DFT results

Compound; Space group; System; Functional; Result
hexagonal Ga2Cr; P6/mmm; -; r2SCAN meta-GGA; "elastic constant C33 146.5 GPa; elastic constant C44 27.37 GPa; largest spin moment on one atom 3.189 μB"
trigonal CoAgCs2Cl6; P-3m1; at the lattice parameters of Rb2AgCoCl6; DFT (PBEsol); "elastic constant C33 29.98 GPa; elastic constant C44 1.67 GPa; Poisson's ratio (Hill average) 0.304"
tetragonal PdIr3Sc2Si4; P-4m2; -; DFT (PBEsol); "elastic constant C33 286.0 GPa; elastic constant C44 52.67 GPa; Poisson's ratio (Hill average) 0.371; longitudinal speed of sound in a polycrystal 5.249 km/s; transverse speed of sound in a polycrystal 2.378 km/s; elastic Debye temperature 318.9 K"
RbAgC2; P42/mmc; -; DFT (PBEsol); "elastic constant C33 12.11 GPa; elastic constant C44 2.23 GPa; Poisson's ratio (Hill average) 0.294"
tetragonal TaHfGe; I4/mmm; -; HSE06 hybrid DFT; "elastic constant C33 328.8 GPa; elastic constant C44 90.12 GPa; Poisson's ratio (Hill average) 0.297"
AgCu2PS4; I-42m; -; DFT (PBEsol); "elastic constant C33 99.25 GPa; elastic constant C44 32.09 GPa; Poisson's ratio (Hill average) 0.359; longitudinal speed of sound in a polycrystal 5.133 km/s; transverse speed of sound in a polycrystal 2.407 km/s; elastic Debye temperature 308.2 K"
hexagonal TaLiO2; P63/mmc; -; DFT (PBEsol); "elastic constant C33 257.7 GPa; elastic constant C44 65.61 GPa; Poisson's ratio (Hill average) 0.227; longitudinal speed of sound in a polycrystal 5.811 km/s; transverse speed of sound in a polycrystal 3.453 km/s; elastic Debye temperature 538.8 K"
trigonal In3Pt2; P-3m1; -; HSE06 hybrid DFT; "elastic constant C33 241.9 GPa; elastic constant C44 49.13 GPa; Poisson's ratio (Hill average) 0.331; longitudinal speed of sound in a polycrystal 3.976 km/s; transverse speed of sound in a polycrystal 1.999 km/s; elastic Debye temperature 245.5 K"